Computed values

ZrAgAl (P-6m2) was studied in MS-B86bl, where its density of states within about 0.2 eV of the Fermi level equals 0.651 states/eV per atom and its mean Fermi velocity equals 3.821 10⁵ m/s. Within TM, Nb substituting for Ta (12-fold site) in Ta3B4 (Immm) (1 in 15) (remark: doubtful: it includes the strain energy of another functional's geometry) is found to have a substitution energy of -0.17 eV. Ba4CrCuF12 (#12) was studied in PBEsol+U, where its largest spin moment on one atom equals 2.820 μB. Within r2SCAN, BaAg4 (Fmmm) is found to have a volume of 24.9 Å³ per atom.